According to r²SCAN, interstitial H near the interface of SiO2 on 4H-SiC(1-100) (2.3 Å into the amorphous SiO2 from interface 1, bonded to 1 O at charge +1, bonded to 1 O at charge -1) (remark: one site in one model; shallow levels aren't counted; probably a metastable form; the H stays a proton, with its electrons on the stack's own atoms; its depth differs with its charge) has a thermodynamically stable charge state with EF at the 4H-SiC valence band maximum of 1 e and a stable charge state at the CBM of 4H-SiC of -1 e.